First-principles data

formula; space group; theory; result
GaInZrMg; Pmmm; r2SCAN meta-GGA; "electrons per atom (filled shells, Zr 4d) 3.5; band centre from the Fermi level (filled shells, Zr 4d) -2.04 eV; electrons per atom (filled shells, In 5s) 1.2; band centre from the Fermi level (filled shells, In 5s) -6.34 eV; electrons per atom (filled shells, In 5p) 2.4; band centre from the Fermi level (filled shells, In 5p) -3.33 eV"
Al11PtLa; C2/m; r2SCAN meta-GGA; "colour CIELAB (L*) 90; colour CIELAB (a*) 0.00; colour CIELAB (b*) 3; colour CIELAB (C*) 3"